Calculated properties

orthorhombic LaZr$_2$Sn intermetallic in Cmcm, (001) surface, 4.4 Å thick layer by r2SCAN meta-GGA → conduction band minimum below the vacuum level 3.25 eV
monoclinic Pb$_5$SSe$_2$Te$_2$(010) in C2/m, 8.8 Å thick layer by r2SCAN meta-GGA → conduction band minimum below the vacuum level 3.50 eV
pyrite PdSe$_2$(010), 15.0 Å thick layer by OFR2 (remark: doubtful: it includes the strain energy of another functional's geometry) → γ$_{surf}$ 0.33 J/m2
orthorhombic BeSeTeZn in Pmm2, neutral beryllium-on-tellurium antisite, vs. pure elements, 32 atoms/cell by DFT (PBEsol) → defect formation energy 4.07 eV